Computed values

Crystal & Symmetry & Case & Theory & Remark & Result \\
\hline
reaction in which H2O2 oxidizes the Si-Si bond of the silicon model cluster Si(SiH3)2(OH)-SiH3 in water & - & 4 additional explicit water molecules, 1 M etchant, stepwise oxidation & ωB97M-V/SMD//B3LYP-D4 & this method missed its lab check & relative electronic energy of the pre-reactive complex (separated reactants set to zero) -31.1 kJ/mol; electronic energy of the first saddle point (Si–O bond making with H transfer) relative to the separated-reactant asymptote 20.1 kJ/mol; E_elec rel. to isolated reactants (INT, adduct) 18.3 kJ/mol; Eel(TS2) − Eel(separated reactants) for Si-O bond formation, Si-Si and O-O bond cleavage and H transfer 32.7 kJ/mol; ΔE_elec of the product complex vs. separated reactants -560.6 kJ/mol \\
O interstitial near the amorphous HfO2/amorphous InGaZnO4 interface & - & 6.1 Å into the amorphous InGaZnO4 from interface 1, bonded to 1 In + 1 O + 1 Zn at charge 0, bonded to 3 Ga + 1 In at charge -2 & TASK & one site in one model; the glass itself may hold the carrier; the same calculation in HSE06 missed its lab check & defect level (0/-2) above EV of a-InGaZnO4 0.76 eV \\
hydroxyl-covered monoclinic HfO2(-111) with OH densities of 2.3 nm⁻² (terminal) and 2.3 nm⁻² (bridging) & - & O atom (bonded to C and Hf, and to Hf of the surface; one of 2 alike) of intact adsorbed Hf(OtBu)4, adsorption density 0.57 nm⁻² & r2SCAN ΔSCF on r2SCAN+rVV10 geometries & its lab check passed, but had no case like this & BE(O 1s) relative to E_vac of the surface prior to adsorption (single-line experimental calibration) 536.02 eV; binding energy offset of the oxygen 1s photoemission peak from the substrate's own peak 0.82 eV; O 1s BE shift from the substrate line (initial-state part only) 0.35 eV; relaxation contribution to the O 1s chemical shift with respect to the substrate peak 0.47 eV \\
theta-Al2O3 & - & complex of a F atom occupying an O lattice site and a Hf atom occupying an Al lattice site, charge -1, spin 1/2, on the O site with 3 Al at a mean 1.83 Å and the Al site with 6 O at a mean 1.93 Å, about C1 symmetry, nucleus: Al with 3 O at 1.80 to 1.89 Å, 2.8 Å from the atom with the most spin & r2SCAN on HSE06 geometries & the isotropic part lacks core polarization & ²⁷Al Fermi contact coupling A_iso -1.61 MHz; ²⁷Al anisotropic hyperfine constant b (A∥ = a + 2b) 12.6 MHz \\
clean Pt(111) surface & - & F atom (in F5Mo; bonded to Mo; one of 5 alike) of the adsorbed product of the step MoF6 → MoF5* + F*, adsorption density 0.94 nm⁻² & r2SCAN ΔSCF on r2SCAN+rVV10 geometries & not checked against measurements; the program warned about the relaxation's electronic state; the product may have lower forms; a charge-transfer final state, so the main line may lie higher & F 1s binding energy shift relative to F bonded to Mo in gas-phase MoF6 (work function of the adsorbate-free surface added) -4.16 eV; F 1s BE shift due to final-state effects, referenced to F bound to Mo in MoF6 vapor (WF of the adsorbate-free surface added to the BE) -2.77 eV \\
oxygen vacancy near the Al2SiO5/GaN(0001) interface & - & 2.4 Å into the amorphous Al2SiO5 from interface 1, the Ga face, (0001), of GaN against Al2SiO5, total charge 0, reaction: Si-Si + H2 → Si-H + H-Si & HISS & one path at one site in one model; the reactants have a lower arrangement; not checked against measurements & forward reaction barrier 0.78 eV; reaction energy ΔEr (EFS − EIS) -2.27 eV \\
amorphous Ga-Zn oxide (Ga:Zn = 5:1) & - & O atom (bonded to 2 Ga and 1 Zn at 1.84 to 1.92 Å), defect-free, quenched sample 5 & HSE06 on r2SCAN geometries & such values missed their lab check; a learned potential made the glass & ¹⁷O quadrupole coupling constant (C_Q) 4.89 MHz \\
reaction Ir(acac)(CO)2* → Ir(CH3C(O)CC(CH3)O)(CO)2* + H* on Ir(111) precovered with 3.7 NH per nm² & - & 1.61 nm² cell, acac: acetylacetonate & optB88-vdW//rev-vdW-DF2 & the same calculation in rev-vdW-DF2 missed its lab check on clean surfaces' barriers; the layer has a lower arrangement that the search missed; the barrier may be far too high, as the path may not begin at the reactant's lowest pose; the search may have missed a lower arrangement of the layer & energy barrier for the surface reaction from the adsorbed initial state 1.26 eV; Ea,app (from the gas-phase reactant) -1.41 eV; transition-state destabilisation relative to the clean surface, both energies referenced to the gas (positive = less stable) 0.36 eV \\
the reaction Cu(hfac)(cod)* → Cu(cod)* + hfac* on Al-terminated θ-CuAl2(001) precovered with 13.7 H per nm² & - & 1.83 nm² cell, cod: 1,5-cyclooctadiene, hfac: hexafluoroacetylacetonate & RPBE//rev-vdW-DF2 & the surface itself rearranges; the layer rearranges into a higher form than its reference, and a lower one may exist; an adsorbed state may be short-lived; it may split as it lands; the barrier may be too high, as the path starts above the reactants' lowest state; the saddle has no imaginary mode on a rigid slab; may include a further rebuilding of the surface & energy barrier for the surface reaction from the adsorbed initial state 0.73 eV \\
rhombohedral LaAlO3 & R-3c & vanadium (V, which isn't a vacancy) on Al's site, net spin 1 μB at charge +1 and 2 μB at charge 0 & DD-r2SCAN & such values missed their lab check & classical (Franck-Condon) emission energy for radiative electron capture at charge +1 2.19 eV; vertical excitation energy from the defect level to the CBM, initial charge state 0 4.33 eV; vertical optical emission energy, defect to valence band, charge 0 before capture 1.91 eV; E_abs for hole photoemission to the valence band from q = +1 (vertical) 4.05 eV \\
outward diffusive transport of H at the mixed Co–Si termination of CoSi(100) & - & θ_H = 10.3 nm⁻² (8 atoms/cell), least-bound atom, IS: lowest minimum at depth 2.15–4.3 Å, FS: lowest subsurface minimum at depth ≤ 2.15 Å, rest of the adlayer still adsorbed & RPBE on rescaled rev-vdW-DF2 geometries & not checked against measurements; metastable, as a structure with two adatoms bonded lies lower; a lower minimum on the inner side makes the barrier from there higher; not the effective barrier, as the route passes a lower minimum that would trap the atom & ETS − EIS without zero-point energy 0.38 eV \\
the gas-phase protolysis Rh(C2H4)2Cp + CH3C(O)OH → Rh(CH3C(O)O)(C2H4)2 + CpH & - & - & ωB97X-D3(BJ) & - & distance between the Rh and C atoms of the reacting bond in the first reactant 2.20 Å; Mayer bond index for the Rh-C bond that reacts in the first reactant 1.83; Hirshfeld charge of Rh in the first reactant 0.37 e; length of the reacting H–O bond in the second reactant 0.97 Å; Mayer bond order (MBO) of the reactive H–O bond in the second reactant 0.95 \\
hexagonal BN & - & complex of antisite N on the B sublattice and the H interstitial, at the measured lattice, charge 0, spin 1/2, about Cs symmetry, nucleus: B with 3 N at 1.42 to 1.46 Å, 2.92 Å from the atom with the most spin, mean of 2 alike & PBEsol on HSE06 geometries & - & isotropic ¹¹B hyperfine coupling constant -0.14 MHz; A_dip(¹¹B) (A∥ = A_iso + 2A_dip) 0.77 MHz; boron-11 quadrupole coupling constant (QCC) 3.47 MHz; net unpaired spin inside the atomic Voronoi polyhedron 0.008 electrons \\
Co(CO) adsorbate on the CoAl(110) slab with mixed Al–Co termination and a pre-existing adlayer of 6.6 CO units per nm² & - & cell cross-section 0.91 nm^2 & rev-vdW-DF2 & this method missed its lab check on clean surfaces & ΔEf [Co(s), CH4(g), H2O(g), H2(g) reference] 2.55 eV; adsorption energy relative to that on the clean surface (positive = destabilized) 0.61 eV \\
TiN(111), with a full layer of NH in the places of the next N & - & I atom (bonded to Hf; accepting an H bond from N; one of 4 alike) of intact adsorbed HfI4, coverage 1.08 per nm² & r2SCAN on r2SCAN+rVV10 geometries & an idealized termination & I Bader charge (ground state) -0.55 e; Bader atomic charge q(I) in the core-hole final state, hole charge counted 0.04 e; ΔN_Bader of the adsorbate (core-hole state minus ground state, overestimates charge transfer) 0.53; initial-state I 3d5/2 CLS range over like atoms (max − min) 0.08 eV \\
amorphous oxide with a metal composition of In:Ga:Zn = 1:2:1 & - & O atom (bonded to 2 In and 2 Ga; 2.71 Å from the defect) at interstitial H (charge -1; as H on metal; nearest metals Zn at 1.6 Å, Ga at 1.8 Å, Ga at 2.6 Å, Ga at 3.2 Å and In at 3.2 Å) & LAK on r2SCAN geometries & such values missed their lab check; a learned potential made the glass; usually not the lowest form at this charge; includes a lasting rearrangement of the glass; the sign means little, as η is near 1 & ¹⁷O quadrupole coupling constant (C_Q) -3.60 MHz \\
aqueous cleavage of the Si-O bond of SiF-O at a corner of the prism Si6O9, on the edge between its two triangles, whose other corners bear H (a cluster model of SiO2) by F⁻ & - & explicit solvation by 3 further H2O, 1 mol dm⁻³ etchant, by an associative mechanism & LC-ωPBE-D3(BJ)/SMD//B3LYP-D4 & this method missed its lab check & Gibbs free energy of the reactant complex relative to the separated reactants at 25 °C 31.4 kJ/mol; Gibbs energy of activation Δ‡G for TS1 measured from the isolated reactants (formation of the Si-F bond, 25 °C) 43.5 kJ/mol; ΔG for forming the first intermediate, an adduct, from the separate reactants at 25 °C 6.4 kJ/mol; ΔG_TS2 relative to the free reactants (Si-O bond forming, T = 25 °C) 18.9 kJ/mol; second-intermediate free energy referenced to the free reactants (adduct, 25 °C) 12.2 kJ/mol; ΔG(separated reactants → TS3, 25 °C) for Si–O cleavage coupled with 3 H transfers 54.5 kJ/mol \\
N diffusion along the Σ13 (431)[-111] symmetric tilt grain boundary in bcc Mo & - & - & r²SCAN & this method missed its lab check & migration activation energy Em of the N interstitial along [-111] 0.90 eV; migration activation energy Em of the N interstitial along [2-57] 1.25 eV \\
Ni(CH2CHCH2)2* → Ni(CH2CHCH2)(CH2CCH2)* + H* on the Si-terminated NiSi2(111) surface with 5.2 CH2CHCH2/nm² preadsorbed & - & cell cross-section 1.15 nm^2 & optB88-vdW//rev-vdW-DF2 & the same calculation in rev-vdW-DF2 missed its lab check on clean surfaces' barriers; the layer has a lower arrangement that the search missed; the surface itself rearranges; the search may have missed a lower arrangement of the layer & Ea,app (from the gas-phase reactant) 1.92 eV \\
reaction AlH(N(CH3)2)2* → Al(N(CH3)2)2* + H* on Al-terminated Ni2Al3(10-11) & - & - & rev-vdW-DF2 & - & length of the breaking Al-H bond in the transition state 2.90 Å; absolute value of the transition-state imaginary frequency, frozen slab 477 cm^-1; q_Bader(ads) at the TS -1.81 e; E_ZPE(TS) − E_ZPE(IS) -0.07 eV \\
aqueous half-reaction [Ru(NH3)2(H2O)4]⁴⁺ + e⁻ ⇌ [Ru(NH3)2(H2O)4]³⁺ & - & - & PBE0-D3(BJ)/SMD//B3LYP-D4 with 12 explicit outer waters & the method's mean absolute error on like measurements is 0.19 V & standard redox potential (vs. SHE) 1.81 V \\
the gas-phase ligand exchange WHBr4 + AlH3 → WH2Br3 + AlH2Br & - & - & collision theory for hard spheres 5 Å across & not checked against measurements; no saddle was found, and the real rate may be far lower; the pair may be trapped as a complex & upper limit to log₁₀ k at 100 °C (high-pressure limit, k in cm³ molecule⁻¹ s⁻¹) -9.4; upper limit to log₁₀ k at 200 °C (high-pressure limit, k in cm³ molecule⁻¹ s⁻¹) -9.3; upper limit to log₁₀ k at 300 °C (high-pressure limit, k in cm³ molecule⁻¹ s⁻¹) -9.3; upper limit to log₁₀ k at 400 °C (high-pressure limit, k in cm³ molecule⁻¹ s⁻¹) -9.3 \\
amorphous gallium zinc oxide with an atomic Ga:Zn ratio of 1:2 & - & O atom (bonded to 1 Ga and 3 Zn; 3.13 Å from the defect) at an O vacancy holding one H (charge -1; as H on metal; the missing O was bonded to 1 Ga and 2 Zn; nearest metals Zn at 1.3 Å, Zn at 2.0 Å, Ga at 2.7 Å, Ga at 3.2 Å and Ga at 3.4 Å) & r²SCAN & such values missed their lab check; a learned potential made the glass; metals trap two of the electrons, and in HSE06 such forms are almost never as stable as charge +1 & ¹⁷O quadrupole coupling constant (C_Q) 2.88 MHz; asymmetry ηQ of the quadrupole coupling tensor 0.55 \\
amorphous Ga-Zn oxide (Ga:Zn = 2:1) & - & Ga atom (bonded to 4 O; 3.81 Å from the defect) at an O vacancy holding one H (charge +1; as H on metal; the missing O was bonded to 2 Ga and 1 Zn; nearest metals Ga at 1.7 Å, Zn at 1.8 Å, Ga at 3.0 Å, Zn at 3.3 Å and Ga at 3.5 Å) & r²SCAN & not checked against measurements; a learned potential made the glass; without the cell's charged background, about 0.2 eV higher per unit of positive charge; with the core hole its sign may differ & initial-state Ga 1s binding energy relative to the average for gallium in the defect-free film -0.03 eV; initial-state Ga 1s core-level binding energy shift relative to the same atom in the defect-free structure -0.09 eV \\
P-3m1 HfS2 doped with 1.7×10^21 cm^-3 Ta on Hf sites (11.1% substitution) & - & non-SOC calculation, bulk layered phase, ordered array of charge-neutral dopants, undoped lattice constants from r2SCAN+rVV10 & LAK on r2SCAN+rVV10 geometries & not checked against measurements & mean energy of the minority-spin Ta d level in the conduction band relative to the VBM 2.08 eV; E_min − E_VBM of the minority-spin Ta d level in the conduction band 1.62 eV; upper edge of the minority-spin tantalum d level in the conduction band above the valence-band maximum 2.58 eV; occupancy of the minority-spin Ta d resonance in the conduction band 0.0 %; share on Ta of the minority-spin Ta d level in the conduction band 34 % \\
wurtzite ZnO & - & complex of a Cu atom occupying a Zn lattice site and a missing O atom, spin state with total moment 0 μB for defect charge +1 and 1 μB for defect charge 0 & DD-r2SCAN & a lower electronic state was found; one charge is never the lowest (negative U); such values missed their lab check & relaxation energy in charge state +1, from the equilibrium geometry of charge state 0 2.53 eV \\
amorphous indium gallium oxide with an atomic In:Ga ratio of 2:1 & - & O atom (bonded to 2 In and 1 Ga; 3.78 Å from the defect) at an O vacancy (charge 0; the missing O was bonded to 2 In and 2 Ga; nearest metals In at 1.8 Å, Ga at 1.8 Å, In at 2.1 Å, Ga at 2.3 Å and Ga at 3.7 Å) & LAK on r2SCAN geometries & such values missed their lab check; a learned potential made the glass & ¹⁷O quadrupole coupling constant (C_Q) 3.72 MHz \\
amorphous oxide with a metal composition of In:Ga:Zn = 5:1:3 & - & O atom (of those within 4 Å) whose 1s level changes most at interstitial H (charge -1) & HSE06 on r2SCAN geometries & such values missed their lab check; a learned potential made the glass; some sites include a lasting rearrangement of the glass; most sites probably have a lower form & mean abs(C_Q) of ¹⁷O bonded to 3 In and 1 Zn (3 sites) 2.30 MHz; size of the quadrupole coupling C_Q of ¹⁷O, mean over the 3 sites where it's bonded to 1 In, 1 Ga and 2 Zn 2.39 MHz \\
amorphous gallium zinc oxide with an atomic Ga:Zn ratio of 1:5 & - & Zn atom (bonded to 4 O at 1.95 to 2.00 Å), pristine, quenched model 7 & HSE06 on r2SCAN geometries & such values missed their lab check; a learned potential made the glass & QCC C_Q for Zn-67 -16.4 MHz \\
2×1-reconstructed Si(100) slab with both atoms of every dimer singly H-terminated & - & surface Si atom (bonded to 4 Si, and to Cu of the adsorbate; 1.1 Å below the adsorbate-free surface's top heavy atom) beside the adsorbed product of the step Si-H* + Cu(acac)2 → Si-Cu(acac)* + Hacac, adsorption density 0.85 nm⁻² & r2SCAN on r2SCAN+rVV10 geometries & the product may have lower forms & Si Bader charge (ground state) -0.05 e; Bader atomic charge q(Si) in the core-hole final state, hole charge counted -1.35 e \\
bare TiO2 anatase (101) surface & - & O atom (bonded to C, and to Ti of the surface) of intact adsorbed EtCOOH, adsorption density 0.86 nm⁻² & PBEsol ΔSCF on r2SCAN+rVV10 geometries & not checked against measurements & ΔEB(O 1s) relative to gaseous CH3CH2COOH, O bonded to C -0.28 eV \\
C2H5(ads) on Ru(0001) at a preadsorbed hfac coverage of 1.3 nm⁻² & - & 1.59 nm² cell, hfac: hexafluoroacetylacetonate & r2SCAN+rVV10//rev-vdW-DF2 & the same calculation in rev-vdW-DF2 missed its lab check on clean surfaces & ΔE_form (ref. CH4(g) and H2(g)) 0.58 eV \\